## the reaction SiHBr3* → SiBr3* + H* on Si-terminated tetragonal WSi2(112)
harmonic transition-state theory on optB88-vdW//rev-vdW-DF2 results
remark: the same calculation in rev-vdW-DF2 missed its lab check on barriers
log10(k$_1$/s⁻¹), forward step, T = 200 °C: 8.4
log10(k$_1$/s⁻¹), forward step, T = 300 °C: 9.1
log10(k$_1$/s⁻¹), forward step, T = 400 °C: 9.6
log10 of the reverse rate constant in s⁻¹ at 300 °C, per site at unit coverages: -2.8
log10 of the reaction probability per gas-surface collision at 300 °C: -2.6

## gas-phase dissociation CoCp(CO)2 → Co(CO)2 + Cp
ωB97M-V//ωB97X-D3(BJ) results
remark: not checked against measurements; unsure, as CCSD(T) disagrees
bond cleavage energy at 0 K: 3.33 eV

## isolated Ne⁰–Nb⁰ atom pair, lowest electronic state found
scalar-relativistic r2SCAN results
energy of the HOMO with the atoms 0.2 Å apart: -2.80 eV
energy of the HOMO with the atoms 0.25 Å apart: -2.89 eV
energy of the HOMO with the atoms 0.3 Å apart: -2.94 eV
energy of the HOMO with the atoms 0.35 Å apart: -2.96 eV
energy of the HOMO with the atoms 0.4 Å apart: -2.97 eV
energy of the HOMO with the atoms 0.45 Å apart: -2.93 eV

## the reaction H2O* + Cl* → HCl* + OH* on Al/Sc-terminated Al3Sc(111)
harmonic transition-state theory on rev-vdW-DF2 results
remark: this method missed its lab check on barriers
log10 k$_{fwd}$ (s⁻¹ per site, unit coverages) at 200 °C: 3.3
log10 k$_{fwd}$ (s⁻¹ per site, unit coverages) at 300 °C: 4.6
log10 k$_{fwd}$ (s⁻¹ per site, unit coverages) at 400 °C: 5.6
log10 of the reverse rate constant in s⁻¹ at 300 °C, per site at unit coverages: 9.2

## Mo(CO)5 adsorbed on Si-terminated tetragonal MoSi2(112)
RPBE//rev-vdW-DF2 results
remark: the same calculation in rev-vdW-DF2 missed its lab check
formation energy relative to Mo(s), CH$_4$(g), H$_2$O(g) and H$_2$(g): 9.77 eV

## isolated P⁰–Sn⁰ atom pair, lowest electronic state found, head-on collision, by centre-of-mass energy
scalar-relativistic ωB97M-V results
remark: not checked against measurements
distance of closest approach at 1 eV: 1.791 Å
distance of closest approach at 3 eV: 1.712 Å
distance of closest approach at 10 eV: 1.551 Å
distance of closest approach at 30 eV: 1.326 Å
distance of closest approach at 100 eV: 1.038 Å
distance of closest approach at 300 eV: 0.800 Å

## NiSi$_2$ (space group Fm$\bar{3}$m), freestanding 1.34-nm-diameter nanowire oriented along the [110] direction, 41 atoms per repeat, as Ni14Si27
PBEsol on rescaled r2SCAN geometries results
remark: not checked against measurements
energy per atom relative to the bulk crystal at 0 K (excess atoms referenced to Ni metal): 0.376 eV per atom
surface energy per nominal area at 0 K (excess atoms referenced to Ni metal): 1.54 J m⁻²

## isolated Fe⁰–Pd⁰ atom pair, lowest electronic state found, relative to the separate atoms
scalar-relativistic Hartree-Fock results
remark: not checked against measurements
V(r = 1.3 Å): 34.25 eV
V(r = 1.4 Å): 22.92 eV
V(r = 1.5 Å): 14.77 eV
V(r = 1.6 Å): 9.300 eV
V(r = 1.8 Å): 3.389 eV
V(r = 2 Å): 0.897 eV

## C at the Σ5 (001) twist grain boundary in bcc Mo, one solute atom per 0.99 nm²
DFT-r2SCAN results
remark: not checked against measurements
solute segregation energy at the fracture surface, lowest-energy site of both surfaces, relative to an interstitial site in bulk Mo (negative means attraction to the surface): -2.77 eV

## aqueous cleavage of the Si-O bond of Si(CH3)3-OSi(OH)3 (a cluster model of a silylated oxide or low-k film) by water (helped by ethylenediamine), 3 further explicit waters, etchant at 1 mol/L, associative path
LC-ωPBE-D3(BJ)/SMD//B3LYP-D4 results
remark: this method missed its lab check; the change with temperature is unreliable
base-10 logarithm of the per-bond Eyring rate in s⁻¹ at 80 °C and an etchant concentration of 1 mol L⁻¹: -1.7

## amorphous InGaZnO_x (In/Ga/Zn molar ratio 1/3/6), O vacancy holding one H (charge 0; as H on metal; the missing O was bonded to 1 In, 1 Ga and 2 Zn; nearest metals Zn at 1.7 Å, Zn at 1.9 Å, Ga at 2.2 Å, In at 2.3 Å and Zn at 2.8 Å)
HSE06 on r2SCAN geometries results
remark: not checked against measurements; a learned potential made the glass; it may ionize in a larger cell; this form is never the stable one in HSE06
rms EPR linewidth ΔB$_{rms}$ (whole pattern, In, Ga and H hyperfine structure): 22.1 mT
root-mean-square width of the entire electron spin resonance spectrum arising from indium, gallium and hydrogen hyperfine interactions (neglecting the nucleus that broadens it most): 10.8 mT
fractional spin participation ratio in a supercell of approximately 150 atoms: 0.065

## amorphous SiO$_2$ surface bearing 4.1 OH groups per nm², (2,4-dimethylpentadienyl)(ethylcyclopentadienyl)ruthenium adsorbed, 1.45 nm² cell
rev-vdW-DF2//r2SCAN+rVV10 results
remark: not checked against measurements; one patch of a glass that a learned potential made; the slab has a lower form
non-dissociative adsorption energy (negative if bound): -1.13 eV

## surface reaction cyclo[C(O)CCCHCHCHCHCH](a) → CCCHCHCHCHCHCO(a) on the Cu(111) facet
optB88-vdW//rev-vdW-DF2 results
remark: not checked against measurements
reaction energy relative to isolated adsorbed species, without coadsorbate interactions: 0.23 eV

## Mn substituting for Rh at the Σ3 (112)[1-10] symmetric tilt grain boundary in CsCl-type RhAl, one solute atom per 0.87 nm²
DFT-r2SCAN results
remark: not checked against measurements
Rice-Wang embrittlement energy per solute atom, signed negative for embrittlers and positive for cohesion enhancers, solute at its lowest-energy site on either fracture surface: -0.81 eV
ΔW$_{sep}$ per unit area with the solute on its preferred fracture surface, at the most stable site: -0.15 J m⁻²
energy to transfer the solute from a substitutional site in bulk RhAl to its most stable site on either fracture surface: -1.20 eV

## amorphous In-Ga oxide (In:Ga = 1:1), O atom (bonded to 3 In; to 4 In and 1 Ga without the defect; 3.12 Å from the defect) at interstitial H (charge +1; as a hydroxyl; nearest metals Ga at 2.4 Å, In at 2.7 Å, Ga at 3.0 Å, Ga at 3.0 Å and In at 3.1 Å)
HSE06 on r2SCAN geometries results
remark: such values missed their lab check; a learned potential made the glass
¹⁷O quadrupolar coupling constant C_Q: 5.78 MHz

## oxidative attack of Cl$_2$ on the In–As bond of the In(OH)$_2$(H$_2$O)–AsH$_2$ cluster model of InAs in water, 3 further explicit waters, etchant at 1 mol/L, multistep oxidation
PBE0-D3(BJ)/SMD//B3LYP-D4 results
remark: this method missed its lab check; the metal has fewer neighbors than in many solids, so may react far more easily than its film; the metal may hold too few waters; ωB97M-V's barriers on metals are below measured ones
effective activation Gibbs energy at 25 °C (maximum rise above the lowest preceding minimum, reactants included): 13.6 kJ/mol
base-10 logarithm of the per-bond Eyring rate in s⁻¹ at 25 °C and an etchant concentration of 1 mol L⁻¹: 10.4